First-principles data

[r²SCAN] AlNi2Sc3 (Fd-3m): ⟨V_Bader⟩(Sc) = 13.4 Å³, ⟨V_Bader⟩(Ni) = 22.4 Å³, ⟨V_Bader⟩(Al) = 10.6 Å³
[r²SCAN] AuIn3PdSc3 (P-6): ⟨V_Bader⟩(Sc) = 11.7 Å³, ⟨V_Bader⟩(Pd) = 24.6 Å³, ⟨V_Bader⟩(Au) = 27.1 Å³, ⟨V_Bader⟩(In) = 26.3 Å³
[r²SCAN] AgPd2Se3 (P-3m1): ⟨V_Bader⟩(Ag) = 20.2 Å³, ⟨V_Bader⟩(Pd) = 16.9 Å³, ⟨V_Bader⟩(Se) = 23.1 Å³
[r²SCAN] Au5BaIn (R-3m): ⟨V_Bader⟩(Ba) = 23.7 Å³, ⟨V_Bader⟩(Au) = 22.0 Å³, ⟨V_Bader⟩(In) = 20.2 Å³
[r²SCAN] CS3Zr3 (P21/m): ⟨V_Bader⟩(Zr) = 12.6 Å³, ⟨V_Bader⟩(C) = 15.7 Å³, ⟨V_Bader⟩(S) = 24.9 Å³
[r²SCAN] Cs5IO6 (C2/m): ⟨V_Bader⟩(Cs) = 34.2 Å³, ⟨V_Bader⟩(I) = 8.9 Å³, ⟨V_Bader⟩(O) = 15.9 Å³
[r²SCAN] Au2GaAl3 (P-4m2): ⟨V_Bader⟩(Au) = 34.6 Å³, ⟨V_Bader⟩(Ga) = 16.0 Å³, ⟨V_Bader⟩(Al) = 7.9 Å³
[r2SCAN+U] AsF6NiTl2 (P-1): ⟨V_Bader⟩(Tl) = 27.0 Å³, ⟨V_Bader⟩(Ni) = 8.8 Å³, ⟨V_Bader⟩(As) = 18.3 Å³, ⟨V_Bader⟩(F) = 13.8 Å³